With PBEsol on r2SCAN+rVV10 geometries, we obtain for a free-standing (100) film of 6 cation layers cut from polar orthorhombic (Pca21) ZrO2 (polar axis c, 1×2 cell, bare, doped with 1 La for Zr and 1 F for O per 51 Å² cell, dopants in the second cation layer) (remark: the same calculation in r2SCAN+rVV10 missed its lab check) a segregation energy from the film's middle (negative if favorable) of -0.586 eV per La.